Computed values

Within DFT (r2SCAN), orthorhombic W2CoB2 (tungsten cobalt boride) in Immm, orthorhombic is found to have a formation enthalpy of -0.42 eV per atom.